First-principles data

aurous chloride (space group I4₁/amd, tetragonal) by PBE+D3(BJ) -> low-frequency dielectric constant 6.0
Sn3ZnO4 (space group Pmm2) by PBE+D3(BJ) -> low-frequency dielectric constant 16.5
B1 lithium chloride by DFT-r2SCAN -> low-frequency dielectric constant 12.6 [measured: static permittivity = 12 (NaCl type, infrared reflectivity oscillator fit)]
In₄HgZnS₈ (space group F4̄3m, cubic) by DFT-PBE (remark: doubtful) -> low-frequency dielectric constant 17.3